Computed values

compound; method; remark; result
Au (111)/WO3 (010) stack; r2SCAN+rVV10; this method failed a lab check: a work of adhesion's change between two substrates; "work of separation 0.40 J/m²; work of adhesion (at most twice the metal's surface energy) 0.40 J/m²; contact angle 132 degrees"
Ta(110) on LaOCl(001) (matlockite structure); r2SCAN+rVV10; this method failed a lab check: a work of adhesion's change between two substrates; "work of separation 0.67 J/m²; work of adhesion (at most twice the metal's surface energy) 0.67 J/m²; contact angle 140 degrees"
cubic CdS (110)/rhombohedral Ba3P2O8 (01-15); r2SCAN+rVV10; -; "work of separation 0.55 J/m²; shortest distance across 2.27 Å; interface dipole 0.96 eV"
trigonal Se (10-10)/cubic MgTe2 (100); r2SCAN+rVV10; -; "work of separation 0.24 J/m²; shortest distance across 3.13 Å; interface dipole 0.06 eV"
Re (0001)/Mo2N (100) stack; r2SCAN+rVV10; -; "work of separation 4.29 J/m²; work of adhesion (at most twice the metal's surface energy) 4.29 J/m²; contact angle 70 degrees; spacing 2.15 Å"
Ga(010) on Mo5Si3(101) (W5Si3 structure); r2SCAN+rVV10; -; "work of separation 2.86 J/m²; work of adhesion (at most twice the metal's surface energy) 2.64 J/m²; contact angle 0 degrees; spacing 1.21 Å"
cubic Rh2P (111)/cubic TmIn3 (111); r2SCAN+rVV10; -; "work of separation 2.41 J/m²; shortest distance across 2.63 Å; contact potential 0.52 eV"
Cr (110)/Ti-terminated Ti5Si3 (10−11) stack; r2SCAN+rVV10; -; "work of separation 3.62 J/m²; work of adhesion (at most twice the metal's surface energy) 3.62 J/m²; contact angle 81 degrees; spacing 1.87 Å"
Ta (110)/Ta3N5 (011) stack; r2SCAN+rVV10; this method failed its lab check; "work of separation 3.04 J/m²; work of adhesion (at most twice the metal's surface energy) 3.04 J/m²; contact angle 86 degrees"
F-43m AlSb(100) on P4/nmm LaSF(001); r2SCAN+rVV10; -; "work of separation 0.48 J/m²; shortest distance across 2.35 Å; interface dipole 0.44 eV"
Pt3Sn (111)/HfSiO4 (100) stack; r2SCAN+rVV10; this method failed a lab check: a work of adhesion's change between two substrates; "work of separation 0.78 J/m²; work of adhesion (at most twice the metal's surface energy) 0.78 J/m²; contact angle 123 degrees"
orthorhombic TiGe2 (111)/monoclinic BaO2H2 (10-1); r2SCAN+rVV10; this method failed a lab check: work of separation; work of separation 0.53 J/m²
tetragonal TeO2 (110)/trigonal Tm2O2S (0001); r2SCAN+rVV10; -; "work of separation 0.76 J/m²; shortest distance across 2.23 Å; interface dipole -0.32 eV"
P-3m1 Sb2Te(0001) on P63mc Ru7B3(0001); r2SCAN+rVV10; -; "work of separation 3.00 J/m²; shortest distance across 2.64 Å; contact potential -0.38 eV"
cubic NiAl (110)/rhombohedral BaTiO3 (11-20); r2SCAN+rVV10; this method failed a lab check: work of separation; work of separation 1.31 J/m²
orthorhombic Cu2MgSiSe4 (010)/tetragonal Sr2TiO4 (110); r2SCAN+rVV10; -; "work of separation 0.60 J/m²; shortest distance across 1.97 Å; interface dipole 0.74 eV"